formula	case	method	remark	result
the reaction RuCl4* → RuCl3* + Cl* on Ru(0001)	-	optB88-vdW//rev-vdW-DF2	the same calculation in rev-vdW-DF2 missed its lab check; it probably has a faster way to split; further bonds break past the saddle	forward barrier Ea,fwd, referenced to the adsorbed reactant 0.27 eV; apparent activation energy relative to the gas-phase reactant -5.77 eV
the reaction MoO2Br2* → MoOBr2* + O* on Mo(110) precovered with 6.2 O per nm²	1.12 nm² cell	RPBE//rev-vdW-DF2	the layer rearranges into a higher form than its reference, and a lower one may exist; it may split as it lands	forward barrier Ea,fwd, referenced to the adsorbed reactant 0.45 eV